DFT results

compound; symmetry; theory; arithmetic mean of the Voigt and Reuss shear moduli [GPa]; Young's modulus E in the Hill approximation [GPa]; C11 [GPa]; C12 [GPa]; C13 [GPa]; C33 [GPa]
NbVCo2Sb2; P-4m2; MACE-MPA-0 (machine-learned potential); 65.72; 172.2; 238.1; 115.5; 99.25; 258.9